First-principles data

At the r2SCAN+U+rVV10 level, CoO4Te (space group P21/c, #14) shows an average volume per atom of 11 Å3/atom. At the r2SCAN level, Ga2TiZn (space group P42/mmc, #131) shows an average volume per atom of 15 Å3/atom. At the HSE06 level, Cl6Rb2Th (space group Fm-3m, #225) shows a computed minimum direct energy gap of 6.37 eV. At the r2SCAN level, HO5Th2Y (space group P3m1, #156) shows a G of 86 GPa and a tensile modulus of 221 GPa. At the the learned potential PET-MAD, at its own relaxed structure and not DFT's level, KPdS2 (space group P21/m, #11) shows a MLIP-relaxed volume of 26.06 Å3/atom, a ML-potential energy of formation for structures optimised with the same potential of -0.782 eV per atom and a ΔE_MLIP vs. competing phases (all phases MLIP-relaxed) of 56 meV atom⁻¹. According to r2SCAN, AuGeLaZn (space group Amm2, #38) has a G of 38 GPa and a tensile modulus of 100 GPa. At the HSE06 level, Co2Cs5O7 (space group Cmce, #64) shows a computed bandgap of 2.8 eV. At the r2SCAN level, antiperovskite CGaNi3 shows a D_calc of 8.15 g/cm3, an energy relative to competing phases of 158 meV atom⁻¹, an E_coh of 4.95 eV per atom and a Fermi-level density of states of 0.42 per eV per atom. According to r2SCAN, La2Y4Se11 (space group Pm) has a D_calc of 5.87 g/cm3, an energy relative to competing phases of 45 meV atom⁻¹ and an E_coh of 5.03 eV per atom. According to r2SCAN, CrLaSe3 (space group Pnma, #62) has a maximum spin polarization of the current over all directions of 0.0 %, a maximum altermagnetic splitting ΔE_max of 0.00 eV, an avg. altermagnetic splitting ΔE_avg of 0.000 eV and an energy of the lowest non-altermagnetic order relative to the lowest altermagnetic order of -8.2 meV per magnetic atom. At the r2SCAN+rVV10 level, HgIn2O4 (space group Fd-3m, #227) shows a ΔHf of -1.5 eV per atom. According to r2SCAN+U, CeCoF6 (space group R-3, #148) (remark: the magnetic order is undecided) has a maximum local magnetic moment of 2.65 μ_B, a saturation magnetisation μ_0M_s of 0.00 T and an energy by which FM order is favored over the best competing order of 0.0 meV per magnetic atom. At the r2SCAN+U level, Ba2FeO6Te (space group I4/mmm, #139) shows a D_calc of 6.68 g/cm3. Measurements on AgFeO2 (delafossite, R-3m) find a density of 6.39 g/cm³ (single crystal, Berman balance in toluene). According to r2SCAN+U, AgFeO2 (silver ferrite) (space group I-4m2, #119) has a D_calc of 5.33 g/cm3. According to r2SCAN+U, FeIn4LiO8 (space group F-43m, #216) has a magnetization M of 0.0 μB/atom. At the PBE level, Eu2MgO6Si (space group Fm-3m, #225) shows a ΔHf of -2.8 eV per atom.